* PbPSe3 in #14: DFT (PBE) heat of formation -0.33 eV/atom
* VBrCl in Cm, at 1 GPa: PBE+D3(BJ) magnetic moment 0.00 μB per atom
* NbTi3O8 in #10: vdW-DF-cx (remark: doubtful) density of states within about 0.4 eV of the Fermi energy 0.313 states/eV per atom
* MgAl2ZrO6 in #123: DFT (PBEsol) lowest zone-center optical phonon frequency (negative if imaginary) -236.8 cm^-1, ε_∞ (isotropic average) 5.200
* gamma-Ge3N4 in Fd-3m, +1.5% biaxial strain in the (001) plane: PET-MAD-S 1.6 (machine-learned potential) lowest zone-center optical phonon frequency (negative if imaginary) 138.1 cm^-1
* CuCoNi in I4mm: r2SCAN meta-GGA density of states within about 0.2 eV of the Fermi energy 0.717 states/eV per atom, mean magnitude of the group velocity on the Fermi surface 3.764 10⁵ m/s, degree of spin polarisation around E_F -56.98 %, largest on-site spin moment 1.906 Bohr magnetons
* InBAl2As4 in #6, -2.4% strain along [100], no Poisson relaxation: DFT-LDA (remark: doubtful) harmonic mean of the directional hole effective masses 0.178 m₀
* SnPb3 in #156, 0.5 GPa: PET-OMat-S (machine-learned potential) volume per atom 41.1 Å3/atom
* SbI2 in #139: PBE+D3(BJ) volume per atom 32.2 Å3/atom
* LaAlO3 in I4/mcm, at 9 GPa: DFT (PBE) (remark: doubtful: it includes the strain energy of another functional's geometry) relative enthalpy ΔH vs. the Pm-3m polymorph -1.59 meV/atom
* Rh3Co7 in #156, +2% (0001) biaxial strain: DFT-LDA density of states within about 0.2 eV of the Fermi energy 1.198 states/eV per atom, degree of spin polarisation around E_F -15.06 %, largest on-site spin moment 1.703 Bohr magnetons
* cubic SrTiO3 in #221, uniaxially strained by -1.5% along [111]: HSE06 hybrid DFT calculated band gap 3.28 eV [measured: unstrained SrTiO3 (cubic perovskite, Pm-3m): band gap 3.2 eV]
* SnSSe in #8, +1% (001) biaxial strain: PBE+D3(BJ) elastic strain energy 0.995 meV/atom, half-trace of the in-plane stress tensor (compression negative) 0.693 GPa
* In2ScAlN4 in #156: DFT (PBE) (remark: without LO-TO splitting) ω_max(Γ) 719 cm^-1
* NiIn4 in #139: r2SCAN meta-GGA heat of formation 0.00 eV/atom
* Ge2Sb2S5 in Cm: r2SCAN meta-GGA volume per atom 24.9 Å3/atom
* GeSiO3 in #221: DFT (PBE) volume per atom 9.4 Å3/atom
* Y2RhZn in #123, +3% (001) biaxial strain: DFT (PBE) lattice parameter a 3.611 Å, c lattice constant 6.802 Å, crystallographic density D_x 6.480 g cm⁻³, ⟨d_NN⟩ 3.047 Å, minimum first-shell coordination distance d_min of Y 3.025 Å, strain along the (001) plane normal -2.898 %
* Al2AsSb in #156: PET-OMat-S+D3(BJ) (machine-learned potential) heat of formation -0.20 eV/atom
* CsLiCrO4 in #216, -3% (111) biaxial strain: PET-MAD-S 1.6 (machine-learned potential) volume per atom 18.2 Å3/atom
* Sr3PtCrO6 in #15: PBE+U lattice parameter a 9.503 Å, b 9.804 Å, c lattice constant 6.810 Å, conventional-cell β 91.70 deg
* ZnPbSSe in #156: PET-OMAD-S (machine-learned potential) (remark: without LO-TO splitting) ω_max(Γ) 296 cm^-1
* Hf4NbN5 in #139: DFT-LDA heat of formation -2.04 eV/atom
* KAlNb2O6 in #123, in the KScNb2O6 lattice: r2SCAN meta-GGA density of states within about 0.2 eV of the Fermi energy 0.186 states/eV per atom